First-principles data

PBEsol gives orthorhombic Sc3CoC4 (#71) a density of states within about 0.2 eV of the Fermi level of 0.394 states/eV per atom.